At the HSE06 at r2SCAN's lattice level, a sodium-on-zinc substitution adjacent to lithium at an interstitial site in zincite (zinc(II) oxide) (charge 0, Cs symmetry, local vibrational mode: the 2nd highest of 2) (remark: its lab check passed, but had no case like this; the structure may be metastable in r2SCAN; may lie within the host's longitudinal optical band) shows a harm. freq. of 611 cm⁻¹.

According to PBEsol on r2SCAN geometries, Zn_Ni in a-Ni60Nb40 (avg. over sites) (remark: not checked against measurements; a learned potential made the glass; only 2 sites gave a value; sites were chosen for an easy hop of the host's atom) has a defect-pair binding energy with a neighbouring V_Ni (positive: attractive, negative: repulsive) of 0.10 eV and a hopping barrier to a neighbouring vacant Ni site of 0.10 eV.

At the PBEsol level, the band of the bend of OH bonded to Hf (2 modes per cell) at the reacting site before the step Hf-O-H* + Ti(OMe)4 → Hf-O-Ti(OMe)3* + MeOH (earlier: HfCl4 binds at O-H and loses Cl as HCl, then H2O replaces the grafted group's Cl with OH, releasing HCl (three times)) on alpha-cristobalite SiO2 (101) surface carrying 4.9 × 10¹⁴ single silanols/cm² (cell area 1.6 nm²) (remark: not checked against measurements; less sure, as it couples to atoms that were held) shows an absolute IR intensity A per cell (E-field perpendicular to the surface) of 3.7 km/mol.

According to r2SCAN, a Ga atom (bonded to 5 O; 3.44 Å from the defect) at an O vacancy with one H 2.3 Å away (charge -1; as H on metal; the missing O was bonded to 2 In and 2 Zn; the metals nearest to the vacant site are Zn at 1.6 Å, In at 1.8 Å, Zn at 1.9 Å, In at 2.3 Å and Ga at 3.4 Å) in amorphous InGaZnO4 (cooled at 270 K/ps) (remark: not checked against measurements; a learned potential made the glass; it may ionize in a larger cell; metals trap two of the electrons, and in HSE06 such forms are almost never as stable as charge +1; without the cell's charged background, about 0.2 eV higher per unit of positive charge; with the core hole its sign may differ) has an initial-state contribution to the Ga 1s binding energy shift from the average over Ga atoms in the defect-free film of -0.22 eV and a change in the atom's initial-state Ga 1s binding energy on introducing the defect of 0.05 eV.

At the PBEsol on HSE06 geometries level, an N dangling bond (backed by two Si and one Ga) (charge -1; 1.2 Å into the amorphous Si3N4 from the interface at the Ga face (0001) of GaN; nearest its centre are N at 0.0 Å, Si at 1.7 Å and Si at 1.7 Å) in a stack of Si3N4 on the polar faces of GaN (remark: atoms' shifts narrowly missed their lab check; one small model of the interface) shows an initial-state contribution to the defect-induced Ga 2p binding-energy shift of an atom 3.3 Å from the defect's center of -0.43 eV, an initial-state contribution to the defect-induced N 1s binding-energy shift of an atom 3.5 Å from the defect's center of -0.49 eV and an initial-state contribution to the defect-induced Ga 2p binding-energy shift of an atom 3.6 Å from the defect's center of -0.38 eV.

At the rev-vdW-DF2 level, the elementary step Ni(CH2CHCH2)2* → Ni(CH2CHCH2)* + CH2CHCH2* on NiAl(110) (Al/Ni termination) precovered with 10.7 H per nm² (surface cell area 0.94 nm²) (remark: the layer rearranges into a higher form than its reference, and a lower one may exist) shows a nickel-carbon distance in the activated complex (bond being broken) of 2.67 angstrom, a TS imaginary mode frequency with a frozen slab (absolute value) of 29 cm⁻¹, a transition-state net Bader charge of the adsorbate of -1.24 e and a zero-point vibrational energy correction to the forward reaction barrier of 0.00 eV.

At the HISS level, Ca on Hf's site next to a vacancy of O in monoclinic HfO2 in P21/c (on the O site with 3 Hf neighbours at a mean 2.08 Å, net spin 0 μB at charge 0 and 1 μB at charge -1, in a metastable form at charge -1) shows an offset ΔQ of the potential energy curve minima for charge states 0 and -1 of 3.53 amu^½ Å and a maximum atomic displacement between charge states 0 and -1 of 0.31 angstrom.

According to optB86b-vdW, a bilayer of GaSe-type Ga2SSe (Se-Ga-Ga-S from the bottom) on GaS in AbbA BccB stacking (stacking written from the bottom layer up, anion sites capitalized, lattice mismatch fully accommodated by strain) (remark: not checked against measurements) has a vacuum-aligned VBM (upper-side vacuum) of -6.175 eV and a CBM energy referenced to the top-surface vacuum level of -4.356 eV.

According to HSE06, a substitutional boron dopant adjacent to a substitutional tin dopant in diamond (carbon) (energetically preferred configuration in each charge state) has a P_min (q = +1, EF at VBM), lowest principal value of the elastic dipole tensor Pij (P > 0 for expansion) of 34.1 eV, an intermediate principal value of the elastic dipole tensor (positive = expansive) for charge state +1, Fermi level at the VBM of 55.4 eV and a largest eigenvalue of the defect force-dipole tensor at charge +1, with the Fermi level at the valence band edge (positive when the defect expands the lattice) of 55.4 eV.

At the ωB97X-D3(BJ) level, gaseous Hf(NMe2)3(O2CH) (name: tris(dimethylamido)(formato)hafnium) shows a Hf Hirshfeld charge of 0.70 e, a lowest Hirshfeld charge on a single dimethylamido ligand of -0.17 e, a max q_Hirshfeld(NMe2 ligand) of -0.12 e and a total Hirshfeld charge on the formato ligand of -0.26 e.

At the RPBE//r2SCAN+rVV10 level, the reaction O-H* + Sb(NMe2)3 → O-Sb(NMe2)2* + HNMe2 (first ligand exchange) on hydroxylated alpha-Al2O3 (0001) surface with 15.3 bridging OH groups per square nanometre (1.37 nm² surface cell) (remark: r2SCAN+rVV10 missed its lab check on barriers) shows an activation barrier from the adsorbed state of 1.05 eV, a relative energy of the transition state (zero = separated reactants) of 1.56 eV and an energy barrier of the reverse surface reaction, from adsorbed products of 0.28 eV.

According to r2SCAN, an O atom (bonded to 2 Ga and 1 Zn; to 3 Ga without the defect; 4.00 Å from the defect) at an O vacancy (charge 0; the missing O was bonded to 1 In, 1 Ga and 1 Zn; nearest metals In at 2.3 Å, Zn at 2.3 Å, Ga at 2.6 Å, Ga at 2.6 Å and Zn at 3.2 Å) in amorphous In-Ga-Zn-O (In:Ga:Zn = 1:4:1) (remark: such values missed their lab check; a learned potential made the glass; it may ionize in a larger cell; includes a lasting rearrangement of the glass) has a C_Q(¹⁷O) of 5.32 MHz and an EFG tensor asymmetry of 0.48.

At the RPBE//rev-vdW-DF2 level, the reaction SiH3N(C(CH3)(NCH(CH3)2))(CH(CH3)2)* → SiH2N(C(CH3)(NCH(CH3)2))(CH(CH3)2)* + H* on Co/Si-terminated CoSi(100) (remark: a lower, chelated state may have been missed; it probably has a faster way to split) shows a reaction barrier measured from the adsorbed reactant of 0.27 eV.

At the PBE0-D3(BJ)/SMD//B3LYP-D4 with no outer waters level, the aqueous equilibrium [Pt(C2O4)(H2O)2] + C2O4²⁻ ⇌ [Pt(C2O4)2]²⁻ + 2 H2O (ligand, in any protonation state: oxalate) (remark: the same calculation in ωB97M-V/SMD missed its lab check; the method's mean absolute error on like measurements is 10.0 log units) shows a log10 of the stability constant at 25 °C of 18.9.

At the r2SCAN+rVV10 level, an individual tungsten atom adsorbed on the (0001) surface of titanium under an equibiaxial compressive strain of 1.5% (remark: this method missed its lab check on metal adatoms; functionals disagree on its spin) shows an adatom adsorption energy E_ads (gas-phase atom as zero, negative if bound) of -5.569 eV.

At the r2SCAN level, an O atom (bonded to 1 In and 2 Ga; 2.95 Å from the defect) at an O vacancy holding two H (charge +2; as one H on metal and a hydroxyl; the missing O was bonded to 1 In and 2 Ga; nearest metals Ga at 1.8 Å, Ga at 2.0 Å, In at 2.6 Å, In at 3.3 Å and In at 3.3 Å) in a-InGaO (In:Ga = 2:1) (remark: not checked against measurements; a learned potential made the glass; includes a lasting rearrangement of the glass; without the cell's charged background, about 0.2 eV higher per unit of positive charge; with the core hole its sign may differ) shows an initial-state contribution to the O 1s binding energy shift from the average over O atoms in the defect-free film of -0.26 eV and a change in the atom's initial-state O 1s binding energy on introducing the defect of 0.09 eV.

According to HISS, V_O near the a-HfO2/a-SiO2 interface, model 2 (in the amorphous HfO2, 1.0 Å away from interface 1) (remark: one site in one model; shallow levels aren't counted; a lower structure may be missing) has a stable charge state at the VBM of amorphous HfO2 of 2 e and a q at EF = E_CBM of amorphous HfO2 of 0.00 e.

According to r2SCAN+rVV10, the reaction Nb-O + HBr → Nb-Br + H-O of one molecule with one Nb-O bond in a-Nb2O5 (single typical site: bond length 1.94 Å, Nb under attack with 7 O neighbors, departing O with 2 Nb neighbors and a bond angle of 166°) (remark: not checked against measurements; a learned potential made the glass; the search is unsure in glasses with a metal) has an encounter complex energy relative to the infinitely separated molecule and glass of 0.87 eV.

According to optB88-vdW on rev-vdW-DF2 geometries, an ordered monolayer of the thiol C11H22S (R-SH → RS* + ½ H2, R = undec-10-enyl) on bare Au(111) (remark: not checked against measurements; without the metal adatoms that real thiolates bind; without the herringbone reconstruction; a small difference, which magnifies errors) has a ΔE_rxn per additional molecule for a coverage change from 3.92 to 4.58 nm⁻² (exothermic if negative) of -2.0 eV and a ΔE_rxn per additional molecule for a coverage change from 4.58 to 5.49 nm⁻² (exothermic if negative) of -0.7 eV.

According to G0W0@ωB97X-D3(BJ)//ωB97X-D3(BJ), gaseous Ru(NMe2)2 (name: bis(dimethylamido)ruthenium) (remark: not checked against measurements) has a binding energy of occupied level 19, counted from the highest, with levels of like energy grouped of 27.0 eV.

According to CCSD(T)//ωB97X-D3(BJ), gaseous GaMe3(OMe2) (name: (dimethyl ether)trimethylgallium) (remark: not checked against measurements; the ion is at best metastable; a dipole-bound anion wouldn't show in this basis) has an adiabatic electron affinity (AEA) with the anion as a loose complex of fragments of -0.51 eV.

According to PBEsol ΔSCF on r2SCAN+rVV10 geometries, a C atom (in C3H9Si; bonded to 3 H and Si; one of 3 alike) of reacted SiMe3(OMe) (split into C3H9Si (on O) and CH3O (on Zr)) on bare m-ZrO2(-111) surface (surface coverage 0.75 nm⁻²) (remark: not checked against measurements; other products may be lower) has a carbon 1s core-level binding-energy shift relative to C bonded to 3 H and Si in gaseous Si(CH3)3OCH3 of -0.31 eV.

At the HSE06 level, a zinc-on-aluminum substitution adjacent to a vacancy on the aluminum sublattice in wurtzite aluminum nitride (N↑ − N↓ equivalent to 3 μB at q = +1 and 2 μB at q = 0) (remark: the same atoms are lower as another defect; the spin is unsure; may be a broken-symmetry spin state; such barriers missed their lab check, and real ones can be far lower) shows a classical barrier for hole capture at charge state 0 (configuration-coordinate diagram) of 0.00 eV and an activation barrier for capture of a hole at charge 0, Marcus model of 0.01 eV.

According to r2SCAN, Cr on Hf's site in HfB2 in P6/mmm (remark: not checked against measurements; may not be converged with the cell's size) has a solution energy of Cr relative to bulk Cr and bulk Hf of 3.23 eV.

According to ωB97M-V//ωB97X-D3(BJ), the gas-phase dissociation Ge(dmae)2⁺ → Ge(dmae) + dmae⁺ (rearranged) (dmae: 2-dimethylaminoethoxo) (remark: not checked against measurements) has a dissociation energy D_0 of 2.33 eV.

According to BEEF-vdW on rev-vdW-DF2 geometries, an ordered monolayer of the thiol C10H5F17S (R-SH → RS* + H*, R = 1H,1H,2H,2H-perfluorodecyl, H* on a surface anion) on clean hexagonal La2O3(0001) slab (surface density 3.74 molecules per nm², 2 in each cell) (remark: not checked against measurements; includes a rearrangement of the surface) has an average reaction energy per adsorbate (uncoated surface and gas as reference, negative = favourable) of -1.81 eV.

At the r2SCAN level, a freestanding 0.75 nm (100) film of cubic Al1 Os1 in Pm-3m (atomic layers: 5, termination: Al on both faces) shows a density of states at the Fermi level of 0.247 states/(eV atom).

According to HISS + one-dimensional multiphonon theory with HSE06 coupling, a nitrogen-on-oxygen substitution in rutile germania in P42/mnm (μ_tot(q = +4) = 1 μB, μ_tot(q = +3) = 0 μB, q = +3 in a metastable atomic configuration) (remark: it has rearranged away from the named sites; the same atoms are lower as another defect; one charge is never the lowest (negative U); the repulsion is overstated; such values missed their lab check badly, and real capture can be far faster) has a direct multiphonon hole capture cross-section at room temperature, charge state +3 of 3.7e-22 cm².

At the RPBE on rescaled r2SCAN geometries (VASP) level, tungsten on an aluminum site at a coherent twin boundary (CTB) on (111) in cubic Al3Sc (scandium trialuminide) in Pm-3m (reflection twin boundary, value at this site minus that at its bulk site) (remark: not checked against measurements) shows a relative energy of the site adjacent to 8 Al and 4 Sc atoms at a distance of 0.0 Å from the middle of the fault of -0.088 eV and a relative energy of the site adjacent to 8 Al and 4 Sc atoms at a distance of 2.3 Å from the middle of the fault of -0.034 eV.

At the r2SCAN-D4//ωB97X-D3(BJ) level, dissociative electron attachment to gas-phase Mn(SiH3)(CO)4 forming SiH3⁻ and Mn(CO)4 (remark: not checked against measurements; a ground state's spin is unsure) shows a 0 K thermochemical threshold energy of 1.16 eV.

According to binary-encounter-Bethe (BEB) theory on G0W0 levels//ωB97X-D3(BJ), gaseous SbH2(NHtBu) (name: (tert-butylamido)dihydridoantimony) (remark: not checked against measurements) has an electron-impact total ionization cross section (TICS) at 70 eV of 20.0 Å², an electron-impact total ionization cross section (TICS) at 100 eV of 19.1 Å², an electron-impact total ionization cross section (TICS) at 200 eV of 14.7 Å², an electron-impact total ionization cross section (TICS) at 500 eV of 8.43 Å² and an electron-impact total ionization cross section (TICS) at 1000 eV of 5.06 Å².

According to LDA, polar orthorhombic (Pca21) ZrO2 with N on 3.12% of the anion sites and H on 3.12% of the anion sites (stress-free, Zr32O60N2H2 cell, uniform polarization reversal with oxygen crossing the cation planes, through Pbcm) (remark: not checked against measurements) has a polarization reversal barrier of 136.8 meV per formula unit, an energy of the switched state referenced to the as-built state, dopants staying on the same sites of 12.4 meV per formula unit and a half the switched polarization along c of 65.8 μC cm⁻².